Calculated properties

the cleavage of CH3CH2OH* into CH3CHOH* and H* on the (111) face of rhodium predosed with 2.5 Me-amd per square nanometre (1.57 nm² cell, Me-amd: N,N'-dimethylacetamidinate) was studied in optB88-vdW//rev-vdW-DF2 (remark: the same calculation in rev-vdW-DF2 missed its lab check on clean surfaces' barriers), where its activation barrier from the adsorbed reactant equals 0.90 eV and its reverse activation barrier from the separately adsorbed products equals 0.81 eV.
the reaction SiH(CH3)3* → SiH(CH3)2* + CH3* on Ir(111) precovered with 2.5 Me-amd per nm² (1.61 nm² cell, Me-amd: N,N'-dimethylacetamidinate) was studied in r2SCAN+rVV10//rev-vdW-DF2 (remark: the same calculation in rev-vdW-DF2 missed its lab check on clean surfaces' barriers), where its activation barrier from the adsorbed reactant equals 1.89 eV and its energy of the transition state relative to the gas-phase reactant equals 1.24 eV.
Within rev-vdW-DF2, MeCp–SiCl bond breaking, cyclo[C(CH3)(SiCl)CHCHCHCH]* → (MeCp)* + SiCl*, on Si-terminated HfSi (210) (lattice parameters b < c < a) (remark: this method missed its lab check; a lower path, on which other bonds change too, may exist) is found to have an activation barrier from the adsorbed reactant of 0.64 eV.
Within RPBE//rev-vdW-DF2, the reaction AlH(acac)* → Al(acac)* + H* on Al-terminated NiAl(100) (acac: acetylacetonate) is found to have an activation barrier from the adsorbed reactant of 0.69 eV.
Within rev-vdW-DF2, the reaction Al(CH3)2Cl* → Al(CH3)Cl* + CH3* on Al-terminated RuAl(100) precovered with 13.0 F per nm² (1.07 nm² cell) (remark: this method missed its lab check on clean surfaces' barriers; the surface itself rearranges; the layer rearranges into a higher form than its reference, and a lower one may exist; an adsorbed state may be short-lived; the barrier may be too high, as the path starts above the reactants' lowest state) is found to have an activation barrier from the adsorbed reactant of 0.85 eV.
the reaction Cu(dmap)* → Cu(CH3N(CH2)CH2CH(CH3)O)* + H* on Al/Cu-terminated θ-CuAl2(101) (dmap: 1-dimethylamino-2-propoxide) was studied in optB88-vdW//rev-vdW-DF2 (remark: the same calculation in rev-vdW-DF2 missed its lab check), where its activation barrier from the adsorbed reactant equals 1.91 eV.
Within RPBE//rev-vdW-DF2, the reaction SiF2I* → SiF2* + I* on Co/Si-terminated CoSi2(110) is found to have an activation barrier from the adsorbed reactant of 0.18 eV.
the reaction MoO2(acac)2* → MoO(acac)2* + O* on Mo(321) precovered with 5.4 Al per nm² (1.67 nm² cell, acac: acetylacetonate) was studied in optB88-vdW//rev-vdW-DF2 (remark: the same calculation in rev-vdW-DF2 missed its lab check on clean surfaces' barriers), where its activation barrier from the adsorbed reactant equals 0.90 eV and its energy of the transition state relative to the gas-phase reactant equals -5.25 eV.